DFT results

compound	space group	system	theory	theoretical direct band gap [eV]	lab value
Ga2PAs	Pmn21	(001) biaxial strain, ε = +2%	DFT (PBEsol)	0.807	GaP0.5As0.5 (alloy, F-43m): smallest direct gap 2.04 eV (polycrystal, 1e+17 carriers per cm³, 300 K, electroreflectance)